Simulation summary

Calculations on Lu2Au2SnGe (space group No. 156) (1 + 1 superlattice) with DFT-LDA yield a density of 12.80 g cm⁻³, a mean nearest-neighbor separation of 2.739 Å, a unit-cell parameter a of 4.455 Å, a c-axis lattice parameter of 7.055 Å, a mean separation ⟨d⟩ between germanium and its 10 closest neighbors of 2.925 Å and a mean separation ⟨d⟩ between tin and its 10 closest neighbors of 2.989 Å.
Calculations on Nb3Sb (space group No. 223) with GGA-PBE yield a density of 8.979 g cm⁻³, a mean nearest-neighbor separation of 2.724 Å, a unit-cell parameter a of 5.291 Å and a mean separation ⟨d⟩ between antimony and its 12 closest neighbors of 2.958 Å. Experimentally, it has a density of 9.126 g/cm³ (β-W) and a = 5.26 Å (A15).